{"compound": "reaction HCl + SiH(SiH3)3 → H2 + SiCl(SiH3)3 in aqueous solution", "system": "1 mol dm⁻³ in pure water, undissociated forms, no explicit solvent", "method": "ωB97M-V/SMD//B3LYP-D4", "remark": "checked against only a few measurements", "reaction free energy at 25 °C [kJ/mol]": -56.3, "electronic energy of reaction [kJ/mol]": -57.4}
{"compound": "amorphous Al2O3 with 7.2 OH per nm²", "system": "Cl atom (bonded to Si; Cl-Si 2.06 Å; one of 2 alike) of intact adsorbed SiCl4, coverage 0.90 per nm²", "method": "r²SCAN on r²SCAN+rVV10 geometries", "remark": "one small patch, and a learned potential made the glass; the surface is metastable, as it has a lower form; a bond of the surface opens", "ground-state q_Bader(Cl) [e]": -0.73, "Bader atomic charge q(Cl) in the core-hole final state, hole charge counted [e]": 0.02, "core-hole-induced increase in the adsorbate's Bader electron count (overestimates CT)": 0.09, "range (max − min) of Cl 2p3/2 shifts over like atoms in the initial-state approximation [eV]": 0.17}
{"compound": "3C-SiC", "space_group": "#216", "system": "In incorporated on the C sublattice", "method": "HSE06", "remark": "not checked against measurements", "(0/−1) CTL above the VBM [eV]": 2.02, "(0/−1) CTL below the CBM [eV]": 0.21}
{"compound": "amorphous InGaZnO4 surface at a coverage of 6.9 OH per nm²", "system": "surface Zn atom (bonded to 4 O; 1.1 Å below the adsorbate-free surface's top heavy atom) beside intact adsorbed WF6, θ = 0.86 nm⁻²", "method": "r²SCAN+rVV10", "remark": "one small patch, and a learned potential made the glass; the surface is metastable, as it has a lower form; a bond of the surface opens", "shortest Zn–O bond length [angstrom]": 1.83, "longest Zn–O bond [angstrom]": 2.24}
{"compound": "cubic Au", "space_group": "#225", "system": "(001)[100] shear loading, all other σ_ij = 0", "method": "RPBE", "remark": "the same calculation in r2SCAN missed its lab check; so low a stress is rough, and there may be a later peak", "ideal shear strength τ_max (first peak of true stress vs. strain) [GPa]": 0.86}
{"compound": "near-interface C dangling bond backed by three Si, Al2O3 on 4H-SiC(0001)", "system": "0.9 Å into the 4H-SiC from interface 2, the C face, (000-1), of 4H-SiC against Al2O3, total charge 0, reaction: C• + H2 → C-H + H", "method": "r2SCAN", "remark": "one path at one site in one model; the released atom ends up bonded, not free; the start is hardly a minimum; the products have a lower arrangement; only H's modes are counted; the same calculation in HSE06 missed its lab check", "ΔZPE of the forward barrier for H [eV]": -0.091, "zero-point vibrational energy (ZPVE) correction to the forward barrier height, deuterium case [eV]": -0.064, "ΔZPE‡_rev (H) [eV]": -0.091, "ZPE correction to the reverse activation energy (D) [eV]": -0.065, "ZPE correction to the reaction energy (H) [eV]": 0.001, "zero-point energy correction to the reaction energy, with deuterium [eV]": 0.000}
{"compound": "gaseous F2", "system": "partial pressure 10 Pa in 100 Pa of N2", "method": "unimolecular rate theory on r²SCAN-D4//PBE0-D3(BJ)", "remark": "the same calculation in ωB97M-V missed its lab check on main-group rates", "log k upper limit (base 10, k in s⁻¹) for total one-step unimolecular decomposition at 100 °C": -14.1, "log k upper limit (base 10, k in s⁻¹) for total one-step unimolecular decomposition at 200 °C": -9.7, "log k upper limit (base 10, k in s⁻¹) for total one-step unimolecular decomposition at 300 °C": -6.8, "log k upper limit (base 10, k in s⁻¹) for total one-step unimolecular decomposition at 400 °C": -4.8, "temperature at which the maximum estimate of the total one-step unimolecular dissociation rate reaches 0.01 s⁻¹ [°C]": 620}
{"compound": "perovskite compound SrTiO3", "system": "(111) film at +0.5% biaxial strain, space group Cc, pseudocubic axes a ≤ b ≤ c", "method": "PBEsol", "remark": "not checked against measurements; functionals disagree on how polar it is; the cell is polar, so this may be a frozen ferroelectric's response; its symmetry isn't settled; omits the quantum motion that keeps real SrTiO3 non-polar", "P_ion (formal charges) [μC/cm²]": 15.7}
{"compound": "amorphous In-Ga-Zn oxide (In:Ga:Zn = 1:1:4)", "system": "In atom (bonded to 5 O at 2.09 to 2.19 Å), defect-free, quenched sample 3", "method": "r2SCAN", "remark": "such values missed their lab check, which had only other elements; a learned potential made the glass", "¹¹⁵In quadrupolar coupling constant C_Q [MHz]": -130, "electric field gradient asymmetry parameter": 0.37}
{"compound": "HF attack on Si(OH)2F-CH2SiH3 (a cluster representing SiC or SiCO) in water leading to Si–C cleavage", "system": "with 3 extra explicit solvent waters and 1 molar etchant, a second alternative (associative) to the lowest-lying pathway found", "method": "ωB97M-V/C-PCM//B3LYP-D4", "remark": "this method missed its lab check", "overall free-energy barrier ΔG‡ (25 °C, largest climb from the reactants or any earlier minimum) [kJ/mol]": 157.7}
{"compound": "dissociation of MoCl2Br⁻ into MoClBr⁻ and Cl in the gas phase", "method": "ωB97M-V//ωB97X-D3(BJ)", "remark": "not checked against measurements", "dissociation energy D_0 [eV]": 4.05}
{"compound": "MoCl5 adsorbed on the (110) facet of tetragonal-phase MoSi2 terminated by molybdenum and silicon", "method": "rev-vdW-DF2", "shortest Mo-Si distance (adsorbate Mo, surface Si) [angstrom]": 2.53, "shortest Mo_ads–Mo_surf distance [angstrom]": 3.12, "shortest Cl-Si distance (adsorbate Cl, surface Si) [angstrom]": 2.69, "shortest Cl-Mo distance (adsorbate Cl, surface Mo) [angstrom]": 2.44, "longest intra-adsorbate Mo-Cl bond length [angstrom]": 2.56}
{"compound": "LaTe2", "space_group": "Pma2", "system": "r2SCAN structure, axes b < a < c", "method": "r2SCAN", "remark": "without dispersion, so weakly bound layers or chains may lie too far apart; its Fermi surface is small, so slight doping could change this greatly", "ballistic conductance per unit area across the (001) plane [×10¹⁵ S/m²]": 0.00374, "ballistic conductance per unit area across the (100) plane [×10¹⁵ S/m²]": 0.0210, "ballistic conductance per unit area across the (010) plane [×10¹⁵ S/m²]": 0.0152, "ballistic conductance per unit area across the (110) plane [×10¹⁵ S/m²]": 0.0148, "ballistic conductance per unit area across the (101) plane [×10¹⁵ S/m²]": 0.0157, "ballistic conductance per unit area across the (011) plane [×10¹⁵ S/m²]": 0.0139}
{"compound": "cubic Cu", "space_group": "#225", "system": "hop of a single Co impurity into an adjacent Cu vacancy, 2.53 Å hop along (0, 0.5, 0.5) in fractional coordinates", "method": "r2SCAN", "remark": "not checked against measurements; the saddle point is unconfirmed", "migration barrier [eV]": 0.75}
{"compound": "HfO2:La,F (P21/c monoclinic) with 6.25% cation-site La and 3.12% anion-site F", "system": "fully relaxed, single Hf30La2O62F2 SQS", "method": "HSE06 on r²SCAN+rVV10 geometries", "remark": "not checked against measurements", "calculated VBM–CBM gap (counting any defect levels) [eV]": 5.78}
{"compound": "the gas-phase dissociative electron attachment e⁻ + SiH2(OEt) → SiH2⁻ + OEt", "method": "CCSD(T)//ωB97X-D3(BJ)", "remark": "not checked against measurements; a structure keeps a stray imaginary mode", "thermochemical threshold E_th(0 K) [eV]": 2.66}
{"compound": "nonpolar orthorhombic Pbcn polymorph of HfO2 in which Nb occupies 3.12% of the metal positions and N occupies 1.56% of the anion positions", "system": "fully relaxed, single Hf31NbO63N SQS", "method": "LDA", "remark": "not checked against measurements", "ΔE relative to the polar Pca2_1 phase [meV per formula unit]": 118.7}
{"compound": "Si–N bond scission by aqueous HF/HCl in the SiN_x model cluster Si(NHSiH3)2(OH)-NHSiH3", "system": "3 extra explicit H2O, [preassociated etchant] = 1 M, associative mechanism", "method": "PBE0-D3(BJ)/SMD//B3LYP-D4", "remark": "this method missed its lab check; the change with temperature is unreliable; ωB97M-V's Si-N barriers are far below those from measured etch rates", "log10(k_Eyring/s⁻¹) per bond at 80 °C with 1 mol/L pre-associated etchant": 5.8}
{"compound": "amorphous Si3N4 with surface densities of 4.3 NH2 and 4.3 NH per nm²", "system": "hydridodimethylaluminium adsorbed, A = 1.16 nm² per cell", "method": "transition-state theory on HSE06-D3(BJ)//r²SCAN+rVV10", "remark": "not checked against measurements; one patch of a glass that a learned potential made; the slab has a lower form", "activation energy of non-dissociative desorption at 250 °C (Arrhenius) [eV]": 1.86, "base-10 logarithm of the rate constant for desorption of the intact molecule in s⁻¹ at 150 °C": -3.3, "base-10 logarithm of the rate constant for desorption of the intact molecule in s⁻¹ at 250 °C": 0.9, "base-10 logarithm of the rate constant for desorption of the intact molecule in s⁻¹ at 350 °C": 3.8, "base-10 logarithm of the rate constant for desorption of the intact molecule in s⁻¹ at 450 °C": 5.8}
{"compound": "hydrogenated a-SiC containing 42 atom % H (Si40C44H60 supercell)", "system": "reaction Si-CH3 + NH3 → Si-NH2 + CH4 of one molecule with one Si-CH3 bond, a single bond of length 1.85 Å selected for low TS energy, target Si bound to 4 C, departing C bound to 3 H plus 1 Si at 105°, 111° and 116° from the bond", "method": "r²SCAN+rVV10", "remark": "barely checked against measurements; the glass is a bond-switching model; probably about 0.2 eV too low, to judge by coupled cluster on molecules", "E(TS) − E(free molecule) − E(empty glass) [eV]": 1.78, "activation energy relative to the molecule's lowest-energy state next to the bond [eV]": 1.98}
{"compound": "interstitial hydrogen at the Σ = 11 (113)[1-10] symmetrical tilt grain boundary in fluorite-type CoSi2", "system": "one solute per 0.94 nm² of boundary area", "method": "RPBE", "remark": "not checked against measurements; the fracture surfaces are metastable", "Rice-Wang change in work of separation per solute atom, solute left in its as-cleaved position (negative if embrittling) [eV]": -0.72}
{"compound": "e + SiCl2(NH2) → NH2 + SiCl2+ + 2e (dissociative ionization, gas phase)", "method": "ωB97M-V//ωB97X-D3(BJ)", "remark": "not checked against measurements", "thermochemical threshold E_th(0 K) [eV]": 12.24}
{"compound": "a-SiO2 with a surface OH coverage of 4.1 per nm²", "system": "reaction O-H* + MoOCl4 → O-MoCl4(OH)*, A = 1.45 nm² per cell", "method": "rev-vdW-DF2//r²SCAN+rVV10", "remark": "not checked against measurements; one patch of a glass that a learned potential made; the product is barely a minimum; the slab has a lower form", "reaction energy with the products still adsorbed, referenced to the separated reactants [eV]": -0.04}
{"compound": "polar orthorhombic HfO2 whose cation sites are 12.5% Al and 6.25% Ti, with 3.12% of the O sites vacant to compensate", "system": "fully relaxed, single Hf26Al4Ti2O62 SQS", "method": "r²SCAN+rVV10", "remark": "the polar phase is strongly distorted", "mean static dielectric constant at fixed strain": 26.8, "κ along the long axis a (static, fixed strain)": 19.3, "static dielectric constant along b at fixed strain": 25.7, "low-frequency dielectric constant along [001], the polar axis, at constant strain": 35.3}